First-principles data

Calculations on the initial uptake of HfCl4 after the inhibitor 2,2,6,6-tetramethyl-3,5-heptanedione (enol) (100 Pa; a full layer wherever it stays) on bare W(110) versus amorphous SiO2 with 4.1 OH per nm² (precursor at 10 Pa) with transition-state theory on rev-vdW-DF2//r²SCAN+rVV10 (no better than guessing on published processes) (remark: this method missed its lab check on sticking probabilities; first steps on ideal surfaces, not a film's selectivity; one patch of a glass that a learned potential made; the limits are for a further step that takes 1 s or no time; the slab has a lower form; this approach missed its lab check on selectivity; uptake on SiO2 is rough; uptake on W(110) is rough) yield a lower estimate of log10 of the relative uptake rate, W(110) vs. SiO₂, at T = 350 °C of -8.6 and an upper end of the range of log10(rate on W(110) / rate on SiO₂) for uptake at 350 °C of -7.4.